First-principles data

amorphous-phase InGaZnO4, Ga atom (bonded to 5 O; 3.93 Å from the defect) at an O vacancy (charge 0; the missing O was bonded to 2 In and 1 Zn; nearest metals Zn at 1.7 Å, In at 1.8 Å, In at 2.2 Å, Zn at 2.7 Å and Zn at 3.1 Å) by HSE06 on r²SCAN geometries (remark: such values missed their lab check; a learned potential made the glass) -> ⁷¹Ga QCC (C_Q) -16.5 MHz